r2SCAN run on Ba2RhNbO6 (P63/mmc) finished: splitting of the top two valence bands = 0.00 eV
r2SCAN run on SnW2O8 (P2/c, monoclinic) finished: splitting of the top two valence bands = 0.00 eV
r2SCAN+rVV10 run on Cs3VO3Se (P2_1/m, monoclinic) finished: splitting of the top two valence bands = 0.02 eV
r2SCAN+U run on Na2Co(AsO4)(CO3) (P2_1/m, monoclinic) finished: splitting of the top two valence bands = 0.02 eV
r2SCAN run on Sr4PdIr2O9 (P1, triclinic) finished: splitting of the top two valence bands = 0.01 eV
r2SCAN run on Na3AgO2 (Ibam) finished: splitting of the top two valence bands = 0.75 eV
r2SCAN run on PtSiS (Pca2_1, orthorhombic) finished: splitting of the top two valence bands = 0.00 eV
r2SCAN+rVV10 run on Ag2WSe4 (I-42m) finished: splitting of the top two valence bands = 0.17 eV